Q: What does DFT (r2SCAN) give for an In atom (bonded to 6 O; 3.47 Å from the defect) at an O vacancy holding one H (charge +1; as H on metal; the missing O was bonded to 1 Ga and 2 Zn; nearest metals Ga at 1.9 Å, Zn at 2.1 Å, Zn at 2.2 Å, Zn at 3.0 Å and Ga at 3.0 Å) in low-density non-crystalline InGaZnO$_{4}$ (mass density 5.24 g/cm³) (remark: not checked against measurements; a learned potential made the glass; includes a lasting rearrangement of the glass; without the cell's charged background, about 0.2 eV higher per unit of positive charge; with the core hole its sign may differ)?
A: The initial-state In 1s binding energy relative to the average for indium in the defect-free film is 0.18 eV and the initial-state indium 1s core-electron binding energy minus that of the same atom without the defect is 0.08 eV.